DFT results

1. La6 N4 Te1 in Cmcm, no. 63: r2SCAN meta-GGA La 5d orbital occupancy per atom 1.7, lanthanum 5d band centre (filled states only, Fermi level at zero) -2.38 eV, La 4f orbital occupancy per atom 0.2, lanthanum 4f band centre (filled states only, Fermi level at zero) -2.42 eV, N 2p orbital occupancy per atom 3.9, nitrogen 2p band centre (filled states only, Fermi level at zero) -2.85 eV
2. Ba2 In1 S5 Ti1 in Cmc2_1, no. 36: r²SCAN+rVV10 band center ε_3d − E_VBM of occupied Ti states -2.23 eV, S 3p orbital occupancy per atom 5.0, band center ε_3p − E_VBM of occupied S states -3.15 eV
3. B2 Co5 Ga1 in Immm, no. 71: r2SCAN meta-GGA mean atomic volume 9.9 Å^3/atom
4. In1 La1 Ru1 in C2/m, no. 12: r2SCAN meta-GGA dNN(La–Ru) 2.44 Å, dNN(Ru–In) 2.74 Å